Simulation summary

Within r2SCAN shifted to the HSE06 gap, Cu6GaO8Br [Fm-3m, no. 225] is found to have a n(0) of 4.57, an ion-clamped dielectric constant of 20.9, a real refractive index (589 nm) of 2.50, a threshold energy for direct absorption of 1 per micrometer of 0.59 eV, a calculated absorption edge offset above Eg of 0.02 eV and a threshold energy for direct absorption of 10 per micrometer of 0.64 eV. Within r2SCAN+rVV10 shifted to the HSE06 gap, C14H16N10O8S2 [P-1] is found to have a n(0) of 1.77, an ion-clamped dielectric constant of 3.12, a real refractive index (589 nm) of 1.82, an optical anisotropy Δn in the long-wavelength limit of 0.393, an optical anisotropy Δn (589 nm) of 0.471 and an Abbe number of 15. Within r2SCAN+rVV10 shifted to the HSE06 gap, K5HCl4 [R-3m, no. 166] is found to have a n(0) of 1.55, an ion-clamped dielectric constant of 2.41, a real refractive index (589 nm) of 1.57, an optical anisotropy Δn in the long-wavelength limit of 0.000, an optical anisotropy Δn (589 nm) of 0.000 and an Abbe number of 39. NaCaGdF6 [P3, no. 143] was studied in r2SCAN shifted to the HSE06 gap, where its n(0) equals 1.48, its ion-clamped dielectric constant equals 2.19, its real refractive index (589 nm) equals 1.48, its optical anisotropy Δn in the long-wavelength limit equals 0.008, its optical anisotropy Δn (589 nm) equals 0.008 and its Abbe number equals 130.